DFT results

DFT-LDA gives AlNiP (P-6m2) a formation energy per atom of -0.36 eV atom⁻¹.

WC predicts that trigonal ordered K$_{1.5}$Na$_{0.5}$WO$_{4}$ (P$\bar{3}$m1, #164) (remark: doubtful: it includes the strain energy of another functional's geometry) has a formation energy per atom of -2.16 eV atom⁻¹.

r2SCAN meta-GGA predicts that tetragonal Zr$_{4}$NiRu (I422, #97) has a formation energy per atom of -0.35 eV atom⁻¹.

RPA@r²SCAN predicts that ZnLaYAl (F-43m) has a formation energy per atom of -0.38 eV atom⁻¹.

DFT-LDA predicts that tetragonal Mn$_{8}$BC$_{3}$ (P422, #89) (remark: doubtful: it includes the strain energy of another functional's geometry) has a formation energy per atom of -0.09 eV atom⁻¹.

TPSS gives YInAl2N4 (I-4) (remark: doubtful: it includes the strain energy of another functional's geometry) a formation energy per atom of -1.02 eV atom⁻¹.

r²SCAN+rVV10 predicts that Mg4IrPdIn2 (P-6m2) has a formation energy per atom of -0.39 eV atom⁻¹.

rVV10 predicts that triclinic InSb$_{2}$Se (P$\bar{1}$, #2) (remark: doubtful: it includes the strain energy of another functional's geometry) has a formation energy per atom of -0.13 eV atom⁻¹.

r2SCAN meta-GGA predicts that monoclinic GaAl$_{6}$N$_{3}$As$_{4}$ (C2/m, #12) has a formation energy per atom of -0.48 eV atom⁻¹.

DFT (PBEsol) gives tetragonal ordered PbS$_{0.25}$Se$_{0.5}$Te$_{0.25}$ (P4/mmm, #123) a formation energy per atom of -0.47 eV atom⁻¹.

vdW-DF3-opt2 gives tetragonal Sc$_{4}$Au$_{6}$CuPd (I4mm, #107) a formation energy per atom of -0.81 eV atom⁻¹.

PET-MAD-S 1.6 (machine-learned potential) gives Sr2Ca2Bi2S (I4/mmm) a formation energy per atom of -1.51 eV atom⁻¹.